Simulation summary

1. SrAg2GeSe2S2 [C2]: GW (G0W0 from r2SCAN) computed band gap 1.4 eV
2. VNi2Ir2 [C2/m], Ir-193 Moessbauer spectrometry: DFT (r2SCAN) quadrupole splitting (Ir) -0.99 mm/s, field gradient Vzz (Ir) -6.16 ×10²¹ V/m², field gradient's asymmetry (Ir) 0.50